r2SCAN meta-GGA run on BaTi2O5 [Pnma], at 300 K finished: 50% thermal conductivity accumulation frequency at 100 nm grain size = 84 1/cm, 90% thermal conductivity accumulation frequency at 100 nm grain size = 371 1/cm
r2SCAN meta-GGA run on Pr2ThS5 [Pnma] finished: ν of the strongest IR band = 171 1/cm, IR intensity of the most intense mode = 1006 km/mol, sum of IR intensities = 4432 km/mol, ωLO,max = 342 1/cm